crystal & case & functional & remark & isotropic ¹⁷O hyperfine constant a_iso [MHz] & principal value of A(¹⁷O) with the smallest magnitude [MHz] & ¹⁷O hyperfine principal value (intermediate in magnitude) [MHz] & largest-magnitude ¹⁷O A-tensor principal component [MHz] \\
\hline
amorphous In-Ga-Zn oxide (In:Ga:Zn = 1:3:6) & O atom (neighbours Ga at 1.85 Å (which has 3 O), Ga at 1.86 Å (4 O), Zn at 2.08 Å (4 O); 2.98 Å from the defect) at an O vacancy (charge +1; the missing O was bonded to 2 Ga and 2 Zn; nearest metals Ga at 1.9 Å, Zn at 2.4 Å, Zn at 2.4 Å, Ga at 2.7 Å and Ga at 3.5 Å) & r2SCAN & not checked against measurements; a learned potential made the glass; this form is never the stable one in HSE06 & -55.7 & -43.2 & -43.9 & -80.1 \\
a-InGaZnO₄ & O atom (neighbours Ga at 1.88 Å (which has 4 O), Zn at 2.09 Å (5 O), In at 2.21 Å (4 O), In at 2.36 Å (5 O); 3.15 Å from the defect) at an O vacancy (charge +1; the missing O was bonded to 2 In and 1 Zn; nearest metals In at 1.9 Å, In at 1.9 Å, Zn at 2.9 Å, Zn at 3.4 Å and Ga at 3.6 Å) & HSE06 on r2SCAN geometries & not checked against measurements; a learned potential made the glass; this form is never the stable one in HSE06 & -78.0 & -61.0 & -61.0 & -113 \\
amorphous mixed oxide of indium, gallium and zinc in the atomic proportions 1:3:2 & O atom (neighbours Ga at 1.96 Å (which has 5 O), In at 2.18 Å (6 O), Zn at 2.29 Å (5 O); H at 0.990 Å; 0.99 Å from the defect) at an O vacancy holding two H (charge +1; as one H on metal and a hydroxyl; the missing O was bonded to 2 Ga and 2 Zn; nearest metals Zn at 1.7 Å, Ga at 1.9 Å, Ga at 2.3 Å, Zn at 2.5 Å and Ga at 3.4 Å) & r2SCAN & not checked against measurements; a learned potential made the glass; it may ionize in a larger cell; this form is never the stable one in HSE06 & -63.3 & -49.8 & -50.1 & -89.8 \\
amorphous mixed oxide of indium, gallium and zinc in the atomic proportions 1:4:1 & O atom (neighbours Ga at 1.87 Å (which has 4 O), Zn at 2.01 Å (4 O), Ga at 2.26 Å (5 O), In at 2.36 Å (5 O); H at 2.28 Å; 2.28 Å from the defect) at interstitial H (charge 0; as H on metal; nearest metals Zn at 1.7 Å, Zn at 1.8 Å, Ga at 2.9 Å, Ga at 3.0 Å and In at 3.1 Å) & r2SCAN & a learned potential made the glass; the structure isn't a minimum in HSE06; this form is never the stable one in HSE06 & -51.0 & -25.0 & -25.0 & -102 \\
amorphous In-Zn-O with In:Zn = 1:1 & O atom (neighbours Zn at 2.04 Å (which has 4 O), In at 2.21 Å (5 O), In at 2.26 Å (5 O), In at 2.34 Å (6 O); 3.02 Å from the defect) at an O vacancy (charge +1; the missing O was bonded to 2 In and 3 Zn; nearest metals Zn at 1.9 Å, In at 2.2 Å, Zn at 2.4 Å, Zn at 2.6 Å and In at 2.6 Å) & LAK on r2SCAN geometries & not checked against measurements; a learned potential made the glass; it may ionize in a larger cell; this form is never the stable one in HSE06 & -47.7 & -39.3 & -39.4 & -64.3 \\
amorphous In-Ga-O with In:Ga = 3:1 & O atom (neighbours Ga at 2.02 Å (which has 4 O), In at 2.16 Å (5 O), In at 2.22 Å (5 O), In at 2.26 Å (5 O); 2.65 Å from the defect) at an O vacancy (charge +1; the missing O was bonded to 4 In; nearest metals In at 2.2 Å, In at 2.3 Å, In at 2.3 Å, In at 2.4 Å and In at 3.6 Å) & r2SCAN & not checked against measurements; a learned potential made the glass; it may ionize in a larger cell; this form is never the stable one in HSE06 & -63.5 & -56.2 & -57.0 & -77.5 \\
amorphous In-Ga-Zn oxide (In:Ga:Zn = 2:1:3) & O atom (neighbours Ga at 1.87 Å (which has 4 O), Zn at 2.13 Å (4 O), In at 2.20 Å (5 O), In at 2.26 Å (4 O); 2.77 Å from the defect) at an O vacancy (charge +1; the missing O was bonded to 2 In and 1 Zn; nearest metals In at 2.1 Å, In at 2.3 Å, Zn at 2.3 Å, In at 3.0 Å and In at 3.2 Å) & HSE06 on r2SCAN geometries & not checked against measurements; a learned potential made the glass; this form is never the stable one in HSE06 & -63.5 & -53.0 & -53.3 & -84.1 \\
amorphous Ga-Zn-O with Ga:Zn = 1:5 & O atom (neighbours Ga at 1.87 Å (which has 3 O), Zn at 2.04 Å (4 O), Zn at 2.04 Å (4 O), Zn at 2.14 Å (4 O); 3.43 Å from the defect) at an O vacancy (charge +1; the missing O was bonded to 1 Ga and 3 Zn; nearest metals Ga at 1.7 Å, Zn at 1.8 Å, Zn at 2.8 Å, Zn at 2.8 Å and Zn at 3.1 Å) & LAK on r2SCAN geometries & not checked against measurements; a learned potential made the glass; this form is never the stable one in HSE06 & -38.1 & -28.1 & -28.4 & -57.9 \\
amorphous mixed oxide of indium, gallium and zinc in the atomic proportions 1:2:1 & O atom (neighbours In at 2.15 Å (which has 5 O), In at 2.17 Å (5 O), In at 2.18 Å (5 O), In at 2.19 Å (6 O); 2.79 Å from the defect) at an O vacancy (charge +1; the missing O was bonded to 2 In, 1 Ga and 1 Zn; nearest metals Zn at 2.1 Å, In at 2.2 Å, In at 2.3 Å, Ga at 2.5 Å and In at 3.3 Å) & LAK on r2SCAN geometries & not checked against measurements; a learned potential made the glass; this form is never the stable one in HSE06 & -60.6 & -52.7 & -53.3 & -75.8 \\
amorphous mixed oxide of indium, gallium and zinc in the atomic proportions 3:1:2 & O atom (neighbours Zn at 1.95 Å (which has 4 O), Zn at 2.06 Å (4 O), In at 2.19 Å (5 O), In at 2.23 Å (6 O); 2.4 Å from the defect) at interstitial H (charge 0; as H on metal; nearest metals Zn at 1.8 Å, In at 2.3 Å, In at 2.8 Å, Zn at 3.0 Å and Ga at 3.1 Å) & HSE06 on r2SCAN geometries & a learned potential made the glass; the structure isn't a minimum in HSE06; this form is never the stable one in HSE06 & -42.9 & -29.1 & -29.7 & -69.9 \\
amorphous Ga-Zn-O with Ga:Zn = 5:1 & O atom (neighbours Ga at 1.81 Å (which has 5 O), Ga at 1.81 Å (4 O), Ga at 2.28 Å (4 O); 4.45 Å from the defect) at an O vacancy holding one H (charge 0; as H on metal; the missing O was bonded to 3 Ga; nearest metals Ga at 1.8 Å, Ga at 1.9 Å, Ga at 2.3 Å, Ga at 2.9 Å and Ga at 3.3 Å) & HSE06 on r2SCAN geometries & not checked against measurements; a learned potential made the glass; this form is never the stable one in HSE06 & -37.5 & -29.3 & -29.4 & -53.8 \\
amorphous In-Ga-Zn oxide (In:Ga:Zn = 2:2:1) & O atom (neighbours Ga at 1.90 Å (which has 4 O), In at 2.13 Å (4 O), Ga at 2.19 Å (5 O), In at 2.37 Å (6 O); 2.39 Å from the defect) at interstitial H (charge 0; as H on metal; nearest metals In at 2.3 Å, Ga at 2.3 Å, In at 2.4 Å, Ga at 2.4 Å and Ga at 2.9 Å) & LAK on r2SCAN geometries & a learned potential made the glass; this form is never the stable one in HSE06 & -24.8 & -10.9 & -11.4 & -52.1 \\
amorphous mixed oxide of indium, gallium and zinc in the atomic proportions 2:1:1 & O atom (neighbours Zn at 1.99 Å (which has 4 O), In at 2.16 Å (6 O), In at 2.19 Å (5 O), Ga at 2.21 Å (5 O); 3.92 Å from the defect) at an O vacancy holding one H (charge 0; as H on metal; the missing O was bonded to 3 In and 1 Zn; nearest metals In at 1.8 Å, Zn at 2.1 Å, In at 2.2 Å, In at 2.4 Å and Ga at 3.3 Å) & HSE06 on r2SCAN geometries & not checked against measurements; a learned potential made the glass; it may ionize in a larger cell; this form is never the stable one in HSE06 & -78.0 & -63.0 & -63.0 & -110 \\
amorphous In-Ga-O with In:Ga = 1:5 & O atom (neighbours Ga at 1.89 Å (which has 5 O), Ga at 2.04 Å (6 O), Ga at 2.08 Å (5 O), In at 2.09 Å (5 O); 2.72 Å from the defect) at an O vacancy (charge +1; the missing O was bonded to 2 In and 2 Ga; nearest metals Ga at 2.1 Å, In at 2.2 Å, In at 2.2 Å, Ga at 2.6 Å and Ga at 3.1 Å) & LAK on r2SCAN geometries & not checked against measurements; a learned potential made the glass; this form is never the stable one in HSE06 & -57.7 & -47.2 & -47.4 & -78.5 \\
amorphous In-Ga-O with In:Ga = 1:2 & O atom (neighbours Ga at 1.84 Å (which has 5 O), Ga at 1.90 Å (4 O), In at 2.23 Å (3 O); 3.61 Å from the defect) at an O vacancy holding one H (charge 0; as H on metal; the missing O was bonded to 1 In and 3 Ga; nearest metals Ga at 2.1 Å, In at 2.1 Å, Ga at 2.3 Å, Ga at 2.4 Å and Ga at 3.3 Å) & HSE06 on r2SCAN geometries & not checked against measurements; a learned potential made the glass; this form is never the stable one in HSE06 & -71.4 & -62.9 & -63.2 & -88.1 \\
amorphous In-Zn-O with In:Zn = 1:3 & O atom (neighbours Zn at 2.03 Å (which has 4 O), In at 2.11 Å (5 O), Zn at 2.12 Å (4 O), Zn at 2.18 Å (5 O); 2.48 Å from the defect) at interstitial H (charge 0; as H on metal; nearest metals Zn at 1.9 Å, Zn at 2.2 Å, Zn at 2.7 Å, Zn at 2.7 Å and Zn at 2.9 Å) & HSE06 on r2SCAN geometries & a learned potential made the glass; this form is never the stable one in HSE06 & -24.5 & -12.6 & -13.0 & -47.8 \\
amorphous In-Zn oxide (In:Zn = 2:1) & O atom (neighbours In at 2.07 Å (which has 5 O), In at 2.07 Å (4 O), In at 2.25 Å (5 O); 2.17 Å from the defect) at an O vacancy holding one H (charge 0; as H on metal; the missing O was bonded to 4 In; nearest metals In at 2.0 Å, In at 2.2 Å, In at 2.2 Å, In at 2.7 Å and Zn at 3.6 Å) & LAK on r2SCAN geometries & not checked against measurements; a learned potential made the glass; it may ionize in a larger cell; this form is never the stable one in HSE06 & -66.4 & -52.4 & -53.1 & -93.8 \\
amorphous In-Ga-O with In:Ga = 1:1 & O atom (neighbours Ga at 1.84 Å (which has 4 O), In at 2.02 Å (3 O), In at 2.25 Å (5 O); 4.25 Å from the defect) at interstitial H (charge 0; as a hydroxyl; nearest metals Ga at 2.4 Å, Ga at 2.6 Å, In at 2.7 Å, In at 2.8 Å and Ga at 2.8 Å) & HSE06 on r2SCAN geometries & not checked against measurements; a learned potential made the glass; this form is never the stable one in HSE06 & -42.7 & -32.5 & -33.1 & -62.5 \\
a-Ga₂O₃ & O atom (neighbours Ga at 1.83 Å (which has 4 O), Ga at 1.87 Å (4 O), Ga at 1.90 Å (4 O); 2.7 Å from the defect) at interstitial H (charge 0; as a hydroxyl; nearest metals Ga at 2.1 Å, Ga at 2.5 Å, Ga at 2.6 Å, Ga at 3.0 Å and Ga at 3.0 Å) & HSE06 on r2SCAN geometries & not checked against measurements; a learned potential made the glass; it may ionize in a larger cell; this form is never the stable one in HSE06 & -111 & -101 & -101 & -130 \\
amorphous In2O3 & O atom (neighbours In at 2.15 Å (which has 6 O), In at 2.18 Å (5 O), In at 2.23 Å (4 O), In at 2.43 Å (5 O); 2.9 Å from the defect) at an O vacancy (charge +1; the missing O was bonded to 3 In; nearest metals In at 1.9 Å, In at 2.0 Å, In at 2.9 Å, In at 3.6 Å and In at 3.7 Å) & r2SCAN & not checked against measurements; a learned potential made the glass; it may ionize in a larger cell; this form is never the stable one in HSE06 & -46.0 & -37.7 & -37.8 & -62.6 \\
amorphous In-Ga-Zn oxide (In:Ga:Zn = 4:1:1) & O atom (neighbours In at 2.11 Å (which has 5 O), In at 2.15 Å (5 O), In at 2.19 Å (6 O); 2.65 Å from the defect) at an O vacancy holding one H (charge 0; as H on metal; the missing O was bonded to 3 In and 1 Zn; nearest metals In at 1.9 Å, Ga at 1.9 Å, In at 2.5 Å, In at 3.0 Å and Zn at 3.0 Å) & HSE06 on r2SCAN geometries & not checked against measurements; a learned potential made the glass; the structure isn't a minimum in HSE06; it may ionize in a larger cell; this form is never the stable one in HSE06 & -34.9 & -21.1 & -21.4 & -62.3 \\
amorphous mixed oxide of indium, gallium and zinc in the atomic proportions 5:1:6 & O atom (neighbours Zn at 1.95 Å (which has 4 O), In at 2.10 Å (4 O), In at 2.14 Å (5 O); 2.85 Å from the defect) at an O vacancy (charge +1; the missing O was bonded to 3 In and 1 Zn; nearest metals Zn at 1.8 Å, In at 2.3 Å, In at 2.5 Å, In at 2.8 Å and In at 2.9 Å) & HSE06 on r2SCAN geometries & not checked against measurements; a learned potential made the glass; it may ionize in a larger cell; this form is never the stable one in HSE06 & -68.7 & -56.9 & -57.1 & -92.1 \\
amorphous Ga-Zn-O with Ga:Zn = 2:1 & O atom (neighbours Ga at 1.91 Å (which has 3 O), Ga at 1.98 Å (4 O), Zn at 2.09 Å (4 O), Zn at 2.28 Å (4 O); 3.56 Å from the defect) at an O vacancy holding one H (charge 0; as H on metal; the missing O was bonded to 2 Ga and 1 Zn; nearest metals Ga at 1.7 Å, Ga at 2.1 Å, Zn at 2.2 Å, Ga at 3.1 Å and Ga at 3.3 Å) & LAK on r2SCAN geometries & not checked against measurements; a learned potential made the glass; it may ionize in a larger cell; this form is never the stable one in HSE06 & -120 & -107 & -107 & -147 \\
amorphous In-Ga-Zn oxide (In:Ga:Zn = 1:1:2) & O atom (neighbours Ga at 1.87 Å (which has 3 O), Zn at 1.95 Å (4 O), Zn at 2.07 Å (4 O), In at 2.31 Å (6 O); 3.16 Å from the defect) at an O vacancy (charge +1; the missing O was bonded to 1 Ga and 2 Zn; nearest metals Ga at 1.8 Å, Zn at 2.0 Å, Zn at 2.4 Å, Zn at 3.5 Å and Zn at 3.7 Å) & HSE06 on r2SCAN geometries & not checked against measurements; a learned potential made the glass; this form is never the stable one in HSE06 & -43.4 & -33.0 & -33.4 & -63.9 \\